HSE06 predicts that InGaB2As3Sb in Cm has an energy of mixing from In2B2As3Sb and Ga2B2As3Sb in the Cm structure of -7.759 meV/atom.